First-principles data

MgPdZn11 (C2/m); r2SCAN meta-GGA; σ_abs/V for a small spherical nanoparticle in water at λ = 400–700 nm 9.1 μm²/μm³; σ_abs/V for a small spherical nanoparticle in water at λ = 700–1350 nm 2.2 μm²/μm³
BaPdPtIn2 (P4/nmm); r2SCAN meta-GGA; σ_abs/V for a small spherical nanoparticle in water at λ = 400–700 nm 29 μm²/μm³; σ_abs/V for a small spherical nanoparticle in water at λ = 700–1350 nm 5.6 μm²/μm³
EuOI (P4/nmm); r2SCAN+rVV10; σ_abs/V for a small spherical nanoparticle in water at λ = 400–700 nm 2.2 μm²/μm³; σ_abs/V for a small spherical nanoparticle in water at λ = 700–1350 nm 6.3 μm²/μm³
CaHg3 (P6_3/mmc); r2SCAN meta-GGA; σ_abs/V for a small spherical nanoparticle in water at λ = 400–700 nm 20 μm²/μm³; σ_abs/V for a small spherical nanoparticle in water at λ = 700–1350 nm 4.4 μm²/μm³
Hf6C2N3 (P-31m); r2SCAN meta-GGA; σ_abs/V for a small spherical nanoparticle in water at λ = 400–700 nm 15 μm²/μm³; σ_abs/V for a small spherical nanoparticle in water at λ = 700–1350 nm 4.6 μm²/μm³
Y3AuGa12 (P4/mmm); r2SCAN meta-GGA; σ_abs/V for a small spherical nanoparticle in water at λ = 400–700 nm 8.8 μm²/μm³; σ_abs/V for a small spherical nanoparticle in water at λ = 700–1350 nm 2.7 μm²/μm³
Ca4RhP (P4/mmm); r2SCAN meta-GGA; σ_abs/V for a small spherical nanoparticle in water at λ = 400–700 nm 18 μm²/μm³; σ_abs/V for a small spherical nanoparticle in water at λ = 700–1350 nm 10 μm²/μm³
Mg2Co3Sn (R-3m); r2SCAN meta-GGA; σ_abs/V for a small spherical nanoparticle in water at λ = 400–700 nm 18 μm²/μm³; σ_abs/V for a small spherical nanoparticle in water at λ = 700–1350 nm 5.2 μm²/μm³